Calculated properties

A neutral Ba vacancy defect (Vac_Ba) (6-fold site) in Ba4N2HBr (R-3m) (32-atom host supercell, chemical potentials taken from the elemental phases) was studied in r²SCAN, where its formation energy equals 3.84 eV.
A neutral O vacancy in BiSO (I4/mmm) (30-atom cell, from the pure elements) was studied in GGA-PBEsol, where its formation energy equals 3.29 eV.
Within GGA-PBEsol, the L12 CrPt3(111) surface (Pm-3m) (6.7 Å thick film) is found to have a surface energy of 2.15 J/m².
Ti6Ge2Pt (P-62m) was studied in HISS, where its density of states within about 0.4 eV of the Fermi level equals 0.607 states/eV per atom.
Within HSE, a neutral Te vacancy (next to 4 Sc) in SrSc2Te4 (P21/m) (28-atom cell) is found to have a calculated widest gap near the Fermi level of 0.918 eV and a calculated gap between filled and empty levels of 0.000 eV.
CrFe2Rh (I4/mmm) was studied in GGA-PBEsol (remark: doubtful), where its bulk modulus equals 128 GPa.
the lanthanum orthoantimonate(001) surface (C2/c) (10.2 Å thick film) was studied in HSE, where its surface energy equals 1.07 J/m².
Within GGA-PBEsol, a Nb-on-Ta substitution (Nb_Ta) (next to 8 Ta) in Ta7Mo (C2/m) (1 out of 28) is found to have a substitution energy of -0.01 eV.
A P-on-O substitution (P_O) in iridium oxide (Pa-3) (1 out of 16) was studied in r²SCAN, where its density of states within about 0.4 eV of the Fermi level equals 0.587 states/eV per atom.
Within HSE12, the Cd3S2Se(010) surface (Fdd2) (18.8 Å thick film) is found to have an ionization potential of 6.67 eV.
Within LDA+U, the β-plutonium sesquioxide(0001) surface (11.7 Å thick film) (remark: doubtful) is found to have a density of states within about 0.2 eV of the Fermi level of 0.954 states/eV per atom and a spin polarisation near the Fermi level of 100 %.
A Si-on-P substitution (Si_P) (site 5 of 5) in Ga5AlP5As (P1) (1 out of 10) was studied in HSE, where its calculated widest gap near the Fermi level equals 0.726 eV and its calculated gap between filled and empty levels equals 0.000 eV.